Task: estimate the transition-state theory on r2SCAN+rVV10 (no better than guessing on published processes) result for the initial uptake of MoCl5 with no inhibitor on disordered RuO2 layer on Ru(0001), with 3.8 OH per nm² (a model of ruthenium's native oxide) versus amorphous SiO2 with 4.1 OH per nm² (p$_{precursor}$ = 10 Pa) (remark: this method missed its lab check on sticking probabilities; first steps on ideal surfaces, not a film's selectivity; one patch of a glass that a learned potential made; the slab has a lower form; this approach missed its lab check on selectivity; uptake on SiO2 may be too low; uptake on oxidised Ru may be too high).
Answer: base-10 logarithm of the oxidized-Ru-to-SiO$_2$ uptake rate ratio at 250 °C 1.0 and base-10 logarithm of the oxidized-Ru-to-SiO$_2$ uptake rate ratio at 400 °C 1.8